Computed values

AcAgOS (P4/nmm)
functional: DFT-PBEsol
hole effective mass (harmonic mean over directions): 0.470 m_e
arithmetic mean of the Voigt and Reuss shear moduli: 38.76 GPa
VRH-averaged elastic modulus E: 100.0 GPa
elastic stiffness constant C11: 156.2 GPa
elastic stiffness constant C12: 51.00 GPa

ordered Sr2Zn0.5Cd0.5PAs (Pm)
functional: DFT-r2SCAN
hole effective mass (harmonic mean over directions): 0.203 m_e
max. Γ phonon freq. (computed cell): 345.1 cm^-1

CsRb2YI6 (R3)
functional: SOGGA
remark: doubtful
hole effective mass (harmonic mean over directions): 4.964 m_e

Sr3ZnN2O (P4/mmm)
functional: DFT-PBEsol
hole effective mass (harmonic mean over directions): 0.633 m_e
arithmetic mean of the Voigt and Reuss shear moduli: 43.79 GPa
VRH-averaged elastic modulus E: 110.8 GPa
elastic stiffness constant C11: 136.5 GPa
elastic stiffness constant C12: 40.66 GPa

FrCsAgAlCl6 (F-43m)
functional: DFT-PBEsol
remark: doubtful
hole effective mass (harmonic mean over directions): 1.087 m_e

AlAsO4 (Cmmm)
functional: DFT-PBEsol
hole effective mass (harmonic mean over directions): 1.252 m_e
arithmetic mean of the Voigt and Reuss shear moduli: 141.7 GPa
VRH-averaged elastic modulus E: 350.1 GPa
relative energy E_rel (reference: I-4 structure): -62.07 meV atom⁻¹
Poisson's ratio (Hill): 0.236
longitudinal acoustic velocity (polycrystalline average): 9.044 km/s

Be2CuInTe4 (I-42m)
functional: DFT-PBEsol
hole effective mass (harmonic mean over directions): 0.217 m_e
arithmetic mean of the Voigt and Reuss shear moduli: 27.86 GPa
VRH-averaged elastic modulus E: 71.58 GPa
elastic stiffness constant C11: 80.34 GPa
elastic stiffness constant C12: 42.33 GPa

BaYAgSTeSe (Cmc21)
functional: DFT-PBEsol
hole effective mass (harmonic mean over directions): 0.373 m_e
arithmetic mean of the Voigt and Reuss shear moduli: 28.82 GPa
VRH-averaged elastic modulus E: 72.45 GPa
max. Γ phonon freq. (computed cell): 249.4 cm^-1
E_mix (ref. BaYAgSSe2 and BaYAgSTe2, both Cmcm): 6.562 meV atom⁻¹
Poisson's ratio (Hill): 0.257

CsGeSbI6 (P312)
functional: DFT-r2SCAN
remark: doubtful
hole effective mass (harmonic mean over directions): 6.649 m_e

CdPb3Se2STe (Cm)
functional: DFT-r2SCAN
remark: doubtful
hole effective mass (harmonic mean over directions): 0.624 m_e

MgBiS2Br (C2/m)
functional: MS-B86bl
hole effective mass (harmonic mean over directions): 1.718 m_e

Na2AgBi (Cmcm)
functional: DFT-r2SCAN
hole effective mass (harmonic mean over directions): 0.416 m_e
arithmetic mean of the Voigt and Reuss shear moduli: 14.33 GPa
VRH-averaged elastic modulus E: 35.95 GPa
Poisson's ratio (Hill): 0.254
longitudinal acoustic velocity (polycrystalline average): 2.811 km/s

PtMnS4 (P2/m)
functional: r2SCAN+rVV10
remark: not the ground state; doubtful: the gap is so narrow that the bands may be inverted
hole effective mass (harmonic mean over directions): 1.006 m_e

Mg2Ga2O5 (R3m)
functional: DFT-r2SCAN
remark: doubtful
hole effective mass (harmonic mean over directions): 2.945 m_e

ordered Sn0.5Ge0.5Se0.5Te0.5 (Pmn21)
functional: rVV10
hole effective mass (harmonic mean over directions): 0.252 m_e
arithmetic mean of the Voigt and Reuss shear moduli: 12.42 GPa
VRH-averaged elastic modulus E: 32.20 GPa
Poisson's ratio (Hill): 0.296

cadmium aluminate (P-42m)
functional: TASK
remark: doubtful
hole effective mass (harmonic mean over directions): 4.971 m_e

Al2SeS (R3m)
functional: r2SCAN+D3(BJ)
hole effective mass (harmonic mean over directions): 0.601 m_e

Pb2ZnO2Br2 (C2/m)
functional: rVV10
hole effective mass (harmonic mean over directions): 0.962 m_e
arithmetic mean of the Voigt and Reuss shear moduli: 18.81 GPa
VRH-averaged elastic modulus E: 49.29 GPa
Poisson's ratio (Hill): 0.310

KLaSrF6 (P3)
functional: DFT-r2SCAN
remark: doubtful
hole effective mass (harmonic mean over directions): 2.241 m_e
arithmetic mean of the Voigt and Reuss shear moduli: 31.89 GPa
VRH-averaged elastic modulus E: 83.10 GPa
elastic stiffness constant C11: 109.5 GPa
elastic stiffness constant C12: 52.38 GPa

ordered Hf0.5Zr0.5GeO4 (I-4)
functional: DFT (LDA)
hole effective mass (harmonic mean over directions): 3.378 m_e
arithmetic mean of the Voigt and Reuss shear moduli: 98.65 GPa
VRH-averaged elastic modulus E: 261.4 GPa
max. Γ phonon freq. (computed cell): 804.4 cm^-1
E_mix (ref. ZrGeO4 and HfGeO4, both I41/a): 0.136 meV atom⁻¹
Poisson's ratio (Hill): 0.325

ordered Zn0.25Cd0.75S0.25Te0.75 (Cm)
functional: HSEsol+SOC
hole effective mass (harmonic mean over directions): 0.220 m_e
E_mix (ref. Zn4STe3 and Cd4STe3, both I-42m): 3.300 meV atom⁻¹

ordered In0.2Ga0.8P (R3m)
functional: SOGGA
hole effective mass (harmonic mean over directions): 0.261 m_e

CsIn4Br5 (I4/m)
functional: vdW-DF3-opt2
hole effective mass (harmonic mean over directions): 0.631 m_e

SrCa5S2Se4 (C2/m)
functional: rev-vdW-DF2
hole effective mass (harmonic mean over directions): 0.458 m_e

TiAsPS6 (R3)
functional: r2SCAN+D3(BJ)-ATM
hole effective mass (harmonic mean over directions): 1.328 m_e
E_mix (ref. TiP2S6 and TiAs2S6, both R3): 4.486 meV atom⁻¹

Y2TeH4 (R-3m)
functional: DFT (LDA)
hole effective mass (harmonic mean over directions): 0.099 m_e

ordered Ba1.5Sr0.5PbS4 (C2)
functional: rev-vdW-DF2
hole effective mass (harmonic mean over directions): 0.900 m_e

ordered Rb0.25K0.5Na0.25Br (P2/m)
functional: TM
hole effective mass (harmonic mean over directions): 1.268 m_e

SnSi3Ge2N8 (Pm)
functional: DFT-r2SCAN
hole effective mass (harmonic mean over directions): 1.391 m_e
max. Γ phonon freq. (computed cell): 1027 cm^-1
E_mix (ref. SnSi5N8 and SnGe5N8, both Pm): 16.23 meV atom⁻¹

Ag2GaBSe4 (I-4)
functional: DFT-PBEsol
remark: doubtful
hole effective mass (harmonic mean over directions): 0.631 m_e

Hf3S2Se3Te (Cm)
functional: r2SCAN+D3(BJ)
hole effective mass (harmonic mean over directions): 0.506 m_e

SrCaMgPSb (Cmc21)
functional: DFT-r2SCAN
hole effective mass (harmonic mean over directions): 0.492 m_e